First-principles data

GdCo2Si2 (I4/mmm) by PBEsol+DMFT => largest lasting moment of a d shell in the paramagnet 0.134 μB, largest instantaneous moment of a d shell 1.376 μB
Al3B5N5P3 (#8), sheet, 2-layer slab by HSEsol (remark: doubtful) => ionization potential 5.3 eV
(010)-oriented ClN2Sr2 surface (#15), slab thickness = 6.1 Å by HSE06 => computed band gap 0.0 eV
Pt2Cu3Al4 (P2/m), neutral Pt vacancy (site 2 of 2), 36-atom cell, from the pure elements by LDA (remark: doubtful: it includes the strain energy of another functional's geometry) => defect formation energy 2.5 eV
Cu2O5Sr3 (#71), F_{O} center (site 2 of 3), 1/25 substitution by r²SCAN => density of states within about 0.4 eV of the Fermi level 0.190 states/eV per atom
(100)-oriented RuV7 surface (#139), slab thickness = 10.5 Å by PBEsol => work function 4.8 eV
HfPtRuSi2 (#119), Cu_{Pt} center, 1/5 substitution by r²SCAN => lattice constant a 3.915 Å, lattice constant c 9.934 Å, mean distance from the doped site to its 4 nearest neighbours 2.344 Å, change in volume per atom -1.028 %
monoclinic AlNbO4 (#12), Rh_{Nb} center, 1/6 substitution by PBEsol => net spin moment of the cell 2 μB, largest spin moment on one atom 0.794 μB
D03 AlFe3, vanadium dopant on a Fe site (next to 4 Al and 4 Fe), 1/24 substitution by PBEsol (remark: doubtful) => substitution energy 0.2 eV
(100)-oriented CeFe2P2 surface (#139), slab thickness = 7.6 Å by r²SCAN => mean distance to the nearest neighbour 2.313 Å, distance between the film's outermost nuclei 5.974 Å, shortest distance between two atoms 2.138 Å
AsGa2InN2 (#156), V_{Ga}^× center (next to 4 N), 48-atom simulation cell by r²SCAN => computed gap between filled and empty levels 0.000 eV
Sc2PdCu2 (P4/mbm), (100) surface, 13.7 Å film by r²SCAN => work function 3.1 eV